PBEsol predicts that configuration 983027 of the Ni–P–H defect in Si (1 Ni, 1 P and 2 H introduced, 2 Si removed) has an energy change from the start of 1.01 eV.